Computed values

Calculations on Mg₃BeSTe₃ in R3m, No. 160 with DFT-PBEsol yield an elastic Debye temperature θ_D of 235.4 K. Calculations on Ba₄Ge₂SeS₇ in P1, No. 1 with DFT-PBEsol yield an elastic Debye temperature θ_D of 211.7 K. Calculations on K₂Na₂SSe in P4mm, No. 99 with DFT-PBEsol yield an elastic Debye temperature θ_D of 257.4 K. With DFT-PBEsol, we obtain for MgAg₂Al₂ in C2/m, No. 12 an elastic Debye temperature θ_D of 271.7 K. Calculations on Ti₂TaMoSi₄ in Pmm2, No. 25 with DFT-PBEsol yield an elastic Debye temperature θ_D of 384.1 K. With DFT-PBEsol, we obtain for BaPdLiGa in R3m, No. 160 an elastic Debye temperature θ_D of 183.8 K. Calculations on NaInS₂ in R3m, No. 160 with DFT-PBEsol yield an elastic Debye temperature θ_D of 289.4 K. With DFT-PBEsol, we obtain for RbAg₃TeSe in P3m1, No. 156 an elastic Debye temperature θ_D of 128.0 K. With DFT (LDA), we obtain for Mg₂CdZn₂S₅ in I4̄m2, No. 119 an elastic Debye temperature θ_D of 299.7 K. Calculations on ScIn₂Ga₂N₅ in R3m, No. 160 with DFT-PBEsol yield an elastic Debye temperature θ_D of 439.1 K. With DFT-PBEsol, we obtain for NbIrGe in P-6m2 an elastic Debye temperature θ_D of 383.8 K. Calculations on Zn₂HfSnO₆ in P2₁/c, No. 14 with MACE-MPA-0 (machine-learned potential) yield an elastic Debye temperature θ_D of 488.0 K.